DFT results

* Si at the (11$\bar{2}$1)[1$\bar{1}$00] symmetric tilt grain boundary of hcp Ru, in the boundary plane on an Ru site, 1 solute per 0.84 nm²: r2SCAN meta-GGA (remark: this method missed its lab check) energy change on moving the solute from a substitutional site in bulk Ru to the segregation site -0.72 eV